Computed values

Calculations on the reaction Mo(HN(CH3)2)(N(CH3)2)3(NH)* → Mo(N(CH3)2)3(NH)* + HN(CH3)2* on Mo/N-terminated β-Mo2N(001) with rev-vdW-DF2 (remark: this method puts whole depositions too far uphill) yield a surface reaction energy ΔE, each adsorbate in its own cell of -1.03 eV.
With HSE06-D3(BJ)//r²SCAN+rVV10, we obtain for the reaction SiH2Cl* → SiHCl* + H* (decomposition of an adsorbed fragment; the group's H moves to a surface Ge atom that is bonded to its site, and its Si atom bonds to a surface Ge atom that is bonded to its site) at neighbouring atoms of two dimers in one row (Ge-SiH2Cl and Ge-Cl) on Ge(001)-(2×1), bare except at the reaction site (surface cell area 2.56 nm²) (remark: not checked against measurements; a state with two lone dangling bonds may have a lower, spin-polarized form) a ΔE_rxn of 0.20 eV.
Calculations on the reaction TiCpCl3* + H* → TiCl3* + CpH* on N/Ti-terminated TiN(100) with RPBE//rev-vdW-DF2 (remark: this method puts whole depositions too far uphill) yield a surface reaction energy ΔE, each adsorbate in its own cell of 0.54 eV.
Calculations on the reaction SiH(CH3)2* → Si(CH3)2* + H* on Ir(111) with rev-vdW-DF2 (remark: not checked against measurements) yield a surface reaction energy ΔE, each adsorbate in its own cell of -1.12 eV.